First-principles data

At the r²SCAN level, VUSe3 (Pnma, No. 62) shows a bulk modulus of 74 GPa.
At the r2SCAN+U+rVV10 level, Fe(NH3)2C2O4 (C2/c, No. 15) shows a bulk modulus of 24 GPa.